Computed values

[scalar-relativistic MP2] neutral As atom interacting with a neutral Cs atom in vacuum, lowest electronic state found, head-on collision, by centre-of-mass energy (remark: not checked against measurements): distance of closest approach at 1 eV = 2.356 Å, distance of closest approach at 3 eV = 2.084 Å, distance of closest approach at 10 eV = 1.793 Å, distance of closest approach at 30 eV = 1.516 Å, distance of closest approach at 100 eV = 1.199 Å, distance of closest approach at 300 eV = 0.925 Å
[scalar-relativistic Hartree-Fock] neutral H atom interacting with a neutral Na atom in vacuum, lowest electronic state found, head-on collision, by centre-of-mass energy (remark: not checked against measurements): distance of closest approach at 1000 eV = 0.0944 Å
[scalar-relativistic r2SCAN] an isolated pair of neutral Tc and Ag atoms, lowest electronic state found, head-on collision, by centre-of-mass energy (remark: not checked against measurements): distance of closest approach at 300 eV = 0.922 Å, distance of closest approach at 1000 eV = 0.695 Å, distance of closest approach at 3000 eV = 0.4946 Å
[scalar-relativistic LDA] an isolated pair of neutral He and Mo atoms, lowest electronic state found, head-on collision, by centre-of-mass energy (remark: not checked against measurements): distance of closest approach at 1 eV = 1.732 Å, distance of closest approach at 3 eV = 1.433 Å, distance of closest approach at 10 eV = 1.138 Å, distance of closest approach at 30 eV = 0.891 Å, distance of closest approach at 100 eV = 0.635 Å, distance of closest approach at 300 eV = 0.4422 Å
[scalar-relativistic LDA] neutral V atom interacting with a neutral Rb atom in vacuum, lowest electronic state found, head-on collision, by centre-of-mass energy (remark: not checked against measurements): distance of closest approach at 1 eV = 2.019 Å, distance of closest approach at 3 eV = 1.829 Å, distance of closest approach at 10 eV = 1.582 Å, distance of closest approach at 30 eV = 1.331 Å, distance of closest approach at 100 eV = 1.049 Å, distance of closest approach at 300 eV = 0.807 Å
[scalar-relativistic LDA] an isolated pair of neutral Rh and Au atoms, lowest electronic state found, head-on collision, by centre-of-mass energy (remark: not checked against measurements): distance of closest approach at 1 eV = 1.875 Å, distance of closest approach at 3 eV = 1.807 Å, distance of closest approach at 10 eV = 1.660 Å, distance of closest approach at 30 eV = 1.465 Å, distance of closest approach at 100 eV = 1.211 Å, distance of closest approach at 300 eV = 0.974 Å
[scalar-relativistic PBE0] neutral Ca atom interacting with a neutral V atom in vacuum, lowest electronic state found, head-on collision, by centre-of-mass energy (remark: not checked against measurements): distance of closest approach at 1 eV = 1.987 Å, distance of closest approach at 3 eV = 1.745 Å, distance of closest approach at 10 eV = 1.470 Å, distance of closest approach at 30 eV = 1.213 Å, distance of closest approach at 100 eV = 0.930 Å, distance of closest approach at 300 eV = 0.704 Å
[scalar-relativistic MP2] an isolated pair of neutral V and Cr atoms, lowest electronic state found, head-on collision, by centre-of-mass energy (remark: not checked against measurements; far from CCSD(T), as second order isn't enough): distance of closest approach at 10 eV = 1.152 Å, distance of closest approach at 30 eV = 1.047 Å
[scalar-relativistic PBE0] neutral Ne atom interacting with a neutral Na atom in vacuum, lowest electronic state found, head-on collision, by centre-of-mass energy (remark: not checked against measurements): distance of closest approach at 1000 eV = 0.3178 Å, distance of closest approach at 3000 eV = 0.1859 Å
[scalar-relativistic CCSD(T)] neutral Ge atom interacting with a neutral Nb atom in vacuum, lowest electronic state found, head-on collision, by centre-of-mass energy (remark: not checked against measurements): distance of closest approach at 1 eV = 1.835 Å, distance of closest approach at 3 eV = 1.752 Å, distance of closest approach at 10 eV = 1.587 Å, distance of closest approach at 30 eV = 1.365 Å, distance of closest approach at 100 eV = 1.094 Å, distance of closest approach at 300 eV = 0.844 Å
[scalar-relativistic MP2] neutral Te atom interacting with a neutral W atom in vacuum, lowest electronic state found, head-on collision, by centre-of-mass energy (remark: not checked against measurements; lacks spin-orbit coupling, which matters here; less sure, as one determinant describes the pair poorly): distance of closest approach at 1 eV = 1.947 Å, distance of closest approach at 3 eV = 1.878 Å
[scalar-relativistic MP2] neutral H atom interacting with a neutral Kr atom in vacuum, lowest electronic state found, head-on collision, by centre-of-mass energy (remark: not checked against measurements): distance of closest approach at 1 eV = 1.783 Å, distance of closest approach at 3 eV = 1.378 Å, distance of closest approach at 10 eV = 0.989 Å, distance of closest approach at 30 eV = 0.734 Å, distance of closest approach at 100 eV = 0.4925 Å, distance of closest approach at 300 eV = 0.3063 Å
[scalar-relativistic LDA] an isolated pair of neutral Sc and W atoms, lowest electronic state found, head-on collision, by centre-of-mass energy (remark: not checked against measurements; lacks spin-orbit coupling, which matters here): distance of closest approach at 1 eV = 1.620 Å, distance of closest approach at 3 eV = 1.566 Å, distance of closest approach at 10 eV = 1.446 Å, distance of closest approach at 30 eV = 1.280 Å, distance of closest approach at 100 eV = 1.050 Å
[scalar-relativistic PBE0] neutral F atom interacting with a neutral Cr atom in vacuum, lowest electronic state found, head-on collision, by centre-of-mass energy (remark: not checked against measurements): distance of closest approach at 1000 eV = 0.3867 Å, distance of closest approach at 3000 eV = 0.2395 Å
[scalar-relativistic PBE0] neutral B atom interacting with a neutral Ga atom in vacuum, lowest electronic state found, head-on collision, by centre-of-mass energy (remark: not checked against measurements): distance of closest approach at 1 eV = 1.516 Å, distance of closest approach at 3 eV = 1.420 Å, distance of closest approach at 10 eV = 1.231 Å, distance of closest approach at 30 eV = 0.987 Å, distance of closest approach at 100 eV = 0.718 Å, distance of closest approach at 300 eV = 0.522 Å
[scalar-relativistic Hartree-Fock] neutral Na atom interacting with a neutral Cd atom in vacuum, lowest electronic state found, head-on collision, by centre-of-mass energy (remark: not checked against measurements): distance of closest approach at 1000 eV = 0.506 Å, distance of closest approach at 3000 eV = 0.3357 Å
[scalar-relativistic ωB97M-V] neutral Ga atom interacting with a neutral Cs atom in vacuum, lowest electronic state found, head-on collision, by centre-of-mass energy (remark: not checked against measurements): distance of closest approach at 1000 eV = 0.659 Å, distance of closest approach at 3000 eV = 0.4665 Å
[scalar-relativistic MP2] neutral Ar atom interacting with a neutral La atom in vacuum, lowest electronic state found, head-on collision, by centre-of-mass energy (remark: not checked against measurements): distance of closest approach at 1 eV = 2.520 Å, distance of closest approach at 10 eV = 1.834 Å, distance of closest approach at 30 eV = 1.505 Å, distance of closest approach at 100 eV = 1.162 Å, distance of closest approach at 300 eV = 0.866 Å, distance of closest approach at 1000 eV = 0.599 Å
[scalar-relativistic ωB97M-V] neutral Be atom interacting with a neutral Cu atom in vacuum, lowest electronic state found, head-on collision, by centre-of-mass energy (remark: not checked against measurements): distance of closest approach at 1000 eV = 0.2946 Å, distance of closest approach at 3000 eV = 0.1792 Å
[scalar-relativistic LDA] neutral P atom interacting with a neutral Sb atom in vacuum, lowest electronic state found, head-on collision, by centre-of-mass energy (remark: not checked against measurements): distance of closest approach at 1 eV = 1.706 Å, distance of closest approach at 3 eV = 1.655 Å, distance of closest approach at 10 eV = 1.528 Å, distance of closest approach at 30 eV = 1.331 Å, distance of closest approach at 100 eV = 1.047 Å, distance of closest approach at 300 eV = 0.802 Å
[scalar-relativistic MP2] an isolated pair of neutral Br and Mo atoms, lowest electronic state found, head-on collision, by centre-of-mass energy (remark: not checked against measurements): distance of closest approach at 1000 eV = 0.632 Å, distance of closest approach at 3000 eV = 0.4562 Å
[scalar-relativistic LDA] an isolated pair of neutral As and Lu atoms, lowest electronic state found, head-on collision, by centre-of-mass energy (remark: not checked against measurements): distance of closest approach at 1000 eV = 0.664 Å, distance of closest approach at 3000 eV = 0.4874 Å
[scalar-relativistic Hartree-Fock] neutral Na atom interacting with a neutral Br atom in vacuum, lowest electronic state found, head-on collision, by centre-of-mass energy (remark: not checked against measurements): distance of closest approach at 1000 eV = 0.4606 Å, distance of closest approach at 3000 eV = 0.3028 Å
[scalar-relativistic Hartree-Fock] neutral S atom interacting with a neutral V atom in vacuum, lowest electronic state found, head-on collision, by centre-of-mass energy (remark: not checked against measurements): distance of closest approach at 1 eV = 1.728 Å, distance of closest approach at 3 eV = 1.640 Å, distance of closest approach at 10 eV = 1.459 Å, distance of closest approach at 30 eV = 1.209 Å, distance of closest approach at 100 eV = 0.925 Å, distance of closest approach at 300 eV = 0.701 Å